First-principles data

With DD-PBE0 + transition-state theory with r2SCAN prefactors, we obtain for interstitial H in amorphous In-Ga-Zn-O with an In:Ga:Zn atomic ratio of 5:1:3 (168-atom sample no. 2) (remark: a learned potential made the glass; the activation energy is too high, to judge by measurements) an activation energy for defect diffusion (charge +1, 100–400 °C) of 1.64 eV and a log10 of the Arrhenius prefactor of the diffusivity in cm²/s for charge +1 between 100 and 400 °C of -0.1.
Calculations on a Sn atom (bonded to 3 Ru of the surface) of reacted SnCl4 (split into Sn (on Ru) and 4 × Cl (on Ru)) on bare Ru(0001) (coverage 0.99 per nm²) with r2SCAN+rVV10 (remark: other products may be lower) yield a shortest Sn(adsorbate)–Ru(surface) bond length of 2.64 Å, a d_max(Sn–Ru_surf) of 3.14 Å and a vertical offset Δz from the highest non-H atom of the pre-adsorption surface of 2.2 Å.
With HSE06 on r2SCAN+rVV10 geometries, we obtain for polar orthorhombic (Pca21) Hf0.5Zr0.5O2 with Ce on 6.25% of the cation sites ((111) film at +3% biaxial strain, one quasi-random Hf15Zr15Ce2O64 cell, lowest unconstrained path found for polarization reversal in 32 formula units) (remark: not checked against measurements) an energy barrier to polarisation reversal, ΔEb of 3.6 meV per formula unit.
With LAK on r2SCAN geometries, we obtain for an O atom (bonded to 3 In and 1 Ga; 3.52 Å from the defect) at interstitial H (charge -1; as H on metal; nearest metals In at 1.9 Å, In at 2.2 Å, In at 2.5 Å, In at 2.6 Å and Zn at 3.2 Å) in amorphous phase of In-Ga-Zn-O with 4:1:1 cation stoichiometry (remark: such values missed their lab check; a learned potential made the glass; usually not the lowest form at this charge; includes a lasting rearrangement of the glass) an oxygen-17 quadrupolar coupling C_Q of 2.08 MHz.